Simulation summary

low-density non-crystalline InGaZnO4 (mass density 5.53 g/cm³), O atom (bonded to 1 In, 1 Ga and 2 Zn; 3.96 Å from the defect) at an O vacancy holding one H (charge +1; as H on metal; the missing O was bonded to 2 In, 1 Ga and 1 Zn; nearest metals Ga at 1.8 Å, In at 2.2 Å, In at 2.6 Å, Zn at 3.6 Å and Zn at 3.7 Å) by DFT-r2SCAN (remark: such values missed their lab check; a learned potential made the glass; includes a lasting rearrangement of the glass) → C_Q(¹⁷O) 3.62 MHz, electric field gradient asymmetry parameter 0.71